Simulation summary

PdPtSe4 (space group P2_1/c, #14), +1% biaxial strain parallel to (001)
functional: rev-vdW-DF2
longest distance from Se to its first shell of neighbours: 2.476 Å
strain normal to the (001) plane: -0.384 %

NbSe3Ta (space group P2_1/m, #11), under 6 GPa
functional: DFT (PBE)
longest distance from Se to its first shell of neighbours: 2.849 Å
change in volume: -6.593 %

Mo2Se3Te (space group Imm2, #44), +3% biaxial strain parallel to (010)
functional: r2SCAN+D3(BJ)
longest distance from Se to its first shell of neighbours: 2.565 Å
strain normal to the (010) plane: -1.363 %

GeSSe (space group Cc, #9), -3% axial strain in the [001] direction
functional: DFT (PBE)
longest distance from Se to its first shell of neighbours: 2.397 Å
mean transverse strain: 1.033 %

P2Se5 (space group Fdd2, #43), +2.4% biaxial strain parallel to (100)
functional: DFT (PBEsol)
longest distance from Se to its first shell of neighbours: 2.350 Å
strain normal to the (100) plane: -1.043 %

BeZnSeTe (space group Pmm2)
functional: PBE+D3(BJ)
longest distance from Se to its first shell of neighbours: 2.431 Å

NbS7SeW3 (space group Pm, #6), -1% axial strain in the [100] direction
functional: PBE+D3(BJ)
longest distance from Se to its first shell of neighbours: 2.534 Å
mean transverse strain: 0.167 %

Ge7SSe7Sn (space group Pm, #6), +1.5% axial strain in the [001] direction
functional: rVV10
longest distance from Se to its first shell of neighbours: 2.848 Å

AgCr2CuSe4 (space group Cm, #8), +3% biaxial strain parallel to (001)
functional: DFT-LDA
longest distance from Se to its first shell of neighbours: 2.660 Å
strain normal to the (001) plane: -3.546 %

SSe3W2 (space group Cm, #8), -1.5% biaxial strain parallel to (100)
functional: PBE+D3(BJ)
longest distance from Se to its first shell of neighbours: 2.533 Å
strain normal to the (100) plane: 0.853 %

Al8SSe5Te2 (space group Pm, #6), +3% axial strain in the [100] direction
functional: PBE+D3(BJ)
longest distance from Se to its first shell of neighbours: 2.525 Å
mean transverse strain: -0.695 %

GeHgSe2 (space group Pmn2_1, #31)
functional: DFT (PBEsol)
longest distance from Se to its first shell of neighbours: 3.110 Å